Simulation summary

LaZn7Al5 (Imm2, #44) by r2SCAN -> interband imaginary permittivity ε″ at 0.5 eV 118, interband imaginary permittivity ε″ at 0.75 eV 84, interband imaginary permittivity ε″ at 1 eV 73, interband imaginary permittivity ε″ at 1.25 eV 55, interband imaginary permittivity ε″ at 1.5 eV 47, interband imaginary permittivity ε″ at 2 eV 30
LaMg2Cu2 (I4/mmm, #139) by r2SCAN -> absorption cross section per unit volume of a small sphere in water from 400 to 700 nm 26 μm²/μm³, absorption cross section per unit volume of a small sphere in water from 700 to 1350 nm 4.8 μm²/μm³
RuGe2 (C2/m, #12) by r2SCAN -> mean atomic volume 15.6 Å3/atom
YVSi (P4/nmm) by r2SCAN -> nearest-neighbour V–Si distance 2.55 Å, nearest-neighbour Y–Si distance 2.90 Å